MgCa3F8 (space group Immm, No. 71)
functional: DFT-PBEsol
lowest optical phonon at the zone centre (negative if imaginary): 48.54 cm⁻¹
mean electronic relative permittivity: 2.125
long-wavelength refractive index (mean over directions): 1.458